When YHf$_2$Ni$_9$ (R$\bar{3}$m, no. 166) is calculated with DFT-r2SCAN, the bulk modulus B$_0$ is 183 GPa. We ran DFT-r2SCAN on TlV5S8 (Cm) and found that its bulk modulus B$_0$ is 66 GPa.